Calculated properties

[a mean-field microkinetic model on rev-vdW-DF2 (worse than guessing on published processes)] thermal atomic layer deposition of NiSi on the Ni/Si-terminated NiSi(010) surface (axes b < a < c) using Ni(CH₂CHCH₂)₂, followed by Si₂Cl₆ and then H₂, doses: 10 Pa for 2 s then 100 Pa for 10 s then 100 Pa for 10 s, with 5 s purges (remark: this model missed its lab check; growth from the precursor alone may be false; the precursor already loosens a ligand as it lands; the model has no sink for the precursor's carbon, so any that stays limits growth; saturation is unsure, as dense layers rebuild the surface; self-limited growth, off the film's composition, with solid C favoured): net Ni gain per ALD cycle at a substrate temperature of 100 °C = 0.66 atoms/nm², net Si gain per ALD cycle at a substrate temperature of 100 °C = 0.00 atoms/nm²
[GGA-PBEsol] 8-formula-unit SrTiO₃ perovskite supercell with 4 Ba substituted for Sr, one quasi-random cell, (111) film clamped to the lattice of SrRuO3, space group Cc, pseudocubic axes a ≤ b ≤ c (remark: not checked against measurements; for one orientation of the dopants; the cell is polar, so this may be a frozen ferroelectric's response; omits the quantum motion that keeps real SrTiO3 non-polar; includes local shifts around the defects): ionic polarization P_ion (nominal charges) = 16.5 μC/cm²
[rev-vdW-DF2//r2SCAN+rVV10] tetragonal SrTiO₃(001) with a TiO₂ top layer, initially bare, after 2.5 HF per nm² are adsorbed, removal of one surface atom as H2O(g), surface area of 1.21 nm² per cell (remark: not checked against measurements; a rebuilt layer, which a real surface needn't reach; an upper bound): ΔE_removal at the most favorable site found, with any ligands drawn from the surface = 1.24 eV
[r2SCAN+rVV10//rev-vdW-DF2] SiH₃ adsorbate on the silicon-terminated (101̄2) face of TaSi₂ already covered by 11.8 additional silicon atoms per square nanometer, in-plane cell area 1.53 nm² (remark: the same calculation in rev-vdW-DF2 missed its lab check on clean surfaces): E_form using SiH₄ gas and H₂ gas as references = -0.99 eV, change in adsorbate binding energy from the clean surface (positive = weakened, negative = strengthened) = -0.01 eV
[optB88-vdW//rev-vdW-DF2] reaction Ir(C2H4)2(acac)(g) + 7 NH3(g) → Ir(s) + 7 HCN(g) + 2 CO(g) + 29/2 H2(g), acac: acetylacetonate (remark: this method missed its lab check, putting depositions too far uphill): ΔEel for the reaction = 16.70 eV, ΔrG at 200 °C, pi = 1 bar for every gas = 3.41 eV, ΔrG at 300 °C, pi = 1 bar for every gas = 1.34 eV, ΔrG at 400 °C, pi = 1 bar for every gas = -0.76 eV
[DD-r2SCAN + one-dimensional multiphonon theory with HSE06 coupling] monoclinic gallium(III) oxide, cadmium incorporated on the gallium sublattice, on Ga bonded to 6 O at 2.00 Å on average, magnetization 2 μB per cell at charge +1 and 1 μB per cell at charge 0 (remark: the carrier moves to other atoms on the way, and a lower barrier may exist; the host also self-traps holes; such values missed their lab check badly, and real capture can be far faster): direct MPE hole capture cross section at 300 K (initial charge 0) = 5.4e-16 cm²
[HSE] interstitial O near the interface of amorphous HfO2 on amorphous InGa3Zn2O8, 0.1 Å into the amorphous HfO2 from interface 2, bonded to 1 In + 2 O at charge +2, bonded to 2 Ga + 1 In + 1 Zn at charge -2 (remark: one site in one model; the glass itself may hold the carrier; the defect moves or rebonds away from this site; this method missed its lab check; includes rebonding): mass-weighted atomic displacement on charge capture or emission, ΔQ (0/-2) = 23.1 amu^½ Å
[ωB97X-D3(BJ)] gaseous Ga(C2H5)(CH3O)2: permanent dipole moment = 1.97 D
[r2SCAN molecular dynamics] β-Si₃N₄(0001) functionalized with 6.0 Si–H bonds per nm² and 6.0 NH per nm², recoil ejection of H from the surface, T = 0 K, cell area A = 1.50 nm², outward recoil ⊥ surface, H bound to 1 surface N, height −0.37 Å relative to the topmost atom (remark: not checked against measurements): outward kinetic energy of the emitted hydrogen atom far from the surface, estimated for a recoil of 5.23 eV = 0.16 eV, outward kinetic energy of the emitted hydrogen atom far from the surface, estimated for a recoil of 7.047 eV = 2.07 eV
[LAK on r2SCAN geometries] InAlP₂:Ge (P-4m2, 12.5% of In sites, [Ge] = 1.4×10²¹ cm⁻³), chemically ordered alloy, periodic neutral impurities, r2SCAN lattice of the undoped host, spin-orbit coupling neglected (remark: not checked against measurements): atom-projected weight of Ge at the conduction band edge EC = 9.7 %, spin splitting at the bottom of the conduction band (E_minority − E_majority) = 0.055 eV
[RPBE on rescaled r2SCAN geometries] orthorhombic Ru₂Si [Pnma, no. 62], free-standing 0.61 nm diameter [010] nanowire, wire stoichiometry Ru₆Si₃, 9 atoms in the 1D unit cell, temperature 300 K, axial current flow (remark: not checked against measurements): conductance in the ballistic limit = 2.98 G₀, ballistic conductance per unit area = 0.774 ×10¹⁵ S/m², ballistic conductance per area normalized to the bulk value = 1.05, σ/σ_bulk in the constant relaxation time approximation with τ = τ_bulk = 1.01, ratio of majority-spin to total ballistic conductance = 56 %
[r2SCAN on r2SCAN+rVV10 geometries] (0001)-oriented α-Al₂O₃ with its surface hydroxylated to 15.3 bridging OH per nm², C atom (in C8H17Cu2N2; bonded to 3 H and C; C-C 1.51 Å) of the adsorbed product of the step O-H* + [Cu(iPr-amd)]2 → O-Cu2(iPr-amd)* + HiPr-amd (iPr-amd = N,N'-diisopropylacetamidinato), surface coverage 0.73 nm⁻² (remark: the product may have lower forms): ground-state Bader charge of C = -0.01 e, C Bader charge (core-hole state, incl. hole charge) = -1.11 e, ΔN_Bader of the adsorbate (core-hole state minus ground state, overestimates charge transfer) = 0.13